Computed values

## isolated Cu adatom on Al(111) whose top layer contains Pb at a fraction of 1/4
r2SCAN+rVV10 results
remark: the adatom is metastable, as it's lower once it enters or rearranges the surface; the added element's arrangement is assumed
d<sub>min</sub>(adatom–Al) at the lowest-energy adsorption site: 2.40 Å
Δz from the clean surface's topmost atom, at the most stable binding site: 0.27 Å
net atomic charge from Bader analysis at the most stable site: -1.33 e
absolute value of the Hirshfeld-projected spin moment on the adatom, most stable site: 0.00 Bohr magnetons